| crystal | symmetry | system | method | average surface stress (fxx + fyy)/2 (positive in tension) [N/m] |
|---|---|---|---|---|
| Zr9Pt11 | I4/m, #87 | (101) face, terminated by a half-occupied layer of Pt, with Pt and Zr beneath | DFT (r2SCAN) | 1.5 |
| Ca3SnS4 | P4/mmm, #123 | (111) face, terminated by a half-occupied layer of SnS, with CaS beneath | DFT (r2SCAN) | 0.6 |
| C2H16N4O18P2U2 | P-1 | (01-1) surface, ending in O over OHN | r²SCAN+rVV10 | 0.1 |
| ScRh4In3 | I4/mmm, #139 | (101) face, terminated by a half-occupied layer of In, with Rh, In, Rh and Sc beneath | DFT (r2SCAN) | 2.3 |
| BaCuP | P6_3/mmc, #194 | (10-12) face, CuP-terminated, with 2 Ba beneath | DFT (r2SCAN) | 0.3 |
| Zn2InGa2 | I4/mmm, #139 | (101) face, terminated by a half-occupied layer of In, with Ga beneath | DFT (r2SCAN) | 0.6 |
| RhZn13 | C2/m | (110) surface, ending in 2 Zn over Zn | DFT (r2SCAN) | 2.1 |
| TlFe2S2 | Cmcm, #63 | (150) face, S-terminated, with TlFe2 beneath | DFT (r2SCAN) | 0.1 |
| Ti3CN2 | Immm, #71 | (010) face, Ti3CN2-terminated, with Ti3CN2 beneath | DFT (r2SCAN) | 4.0 |
| BaNiIn | C2/m, #12 | (20-1) face, Ba-terminated, with In beneath | DFT (r2SCAN) | -0.2 |
| C13H13AgN4O3S | P-1, #2 | (-111) face, terminated by a half-occupied layer of H, with CH beneath | r²SCAN+rVV10 | 0.0 |
| Cd2OS | Cm | (010) surface, ending in Cd2OS over Cd2OS | DFT (r2SCAN) | -0.1 |
| Sr2Ga2O5 | Pbca, #61 | (010) face, Sr-terminated, with a half-occupied layer of Sr and O beneath | DFT (r2SCAN) | -0.2 |
| rock-salt titanium(IV) carbide | - | (110) face, TiC-terminated, with TiC beneath | DFT (r2SCAN) | 1.0 |
| RuSb | Pnma, #62 | (101) face, Sb-terminated, with Ru2Sb beneath | DFT (r2SCAN) | 2.4 |
| monoclinic yttrium sesquioxide | - | (20-1) face, O-terminated, with O and 2 Y beneath | DFT (r2SCAN) | 2.8 |